DFT results

MnCuZnAl (P4mm), at 12 GPa by PBE => density of states within about 0.2 eV of the Fermi level 0.422 states/eV per atom, mean Fermi velocity 4.352 10⁵ m/s, spin polarisation near the Fermi level -27.34 %, largest spin moment on one atom 2.259 μB
Zn3SeTe2 (P-3m1) by PBEsol => density of states within about 0.2 eV of the Fermi level 0.401 states/eV per atom
W2Ag (Fmmm), +1.5% uniaxial strain along [100] by PBE => density of states within about 0.2 eV of the Fermi level 0.718 states/eV per atom, mean Fermi velocity 5.100 10⁵ m/s, energy relative to the unstrained cell 1.828 meV/atom, uniaxial stress, positive in tension 2.603 GPa
HfVNb2N4 (P2/m), +1.6% biaxial strain in the (100) plane by r²SCAN => density of states within about 0.2 eV of the Fermi level 0.593 states/eV per atom, energy relative to the unstrained cell 7.196 meV/atom, mean in-plane stress, positive in tension 7.025 GPa
copper aluminum ditelluride (Amm2) by PBE+D3(BJ) => density of states within about 0.2 eV of the Fermi level 0.237 states/eV per atom, mean Fermi velocity 8.742 10⁵ m/s
ZrTiSi4 (Amm2), +1% biaxial strain in the (001) plane by LAK => density of states within about 0.2 eV of the Fermi level 0.215 states/eV per atom
Cu6AlGa (Pmm2) by PBEsol+D3 => density of states within about 0.2 eV of the Fermi level 0.321 states/eV per atom
Ti3Ge (Pm-3n) by r²SCAN+rVV10 => density of states within about 0.2 eV of the Fermi level 1.437 states/eV per atom
HfTiMoS6, nanosheet by PBE => density of states within about 0.2 eV of the Fermi level 0.460 states/eV per atom, spin polarisation near the Fermi level 31.52 %, largest spin moment on one atom 1.124 μB
PbRhPAs (P3m1) by WC => density of states within about 0.2 eV of the Fermi level 0.475 states/eV per atom, mean Fermi velocity 6.096 10⁵ m/s
TaNbW2 (Pmmm) by PBEsol => density of states within about 0.2 eV of the Fermi level 0.715 states/eV per atom, mean Fermi velocity 6.445 10⁵ m/s, shear modulus (Hill average) 82.05 GPa, Young's modulus (Hill average) 223.0 GPa, Poisson's ratio (Hill average) 0.359, longitudinal speed of sound in a polycrystal 4.803 km/s
HMnSe2 (Cmcm) by PBEsol => density of states within about 0.2 eV of the Fermi level 0.544 states/eV per atom, spin polarisation near the Fermi level -29.66 %, largest spin moment on one atom 3.082 μB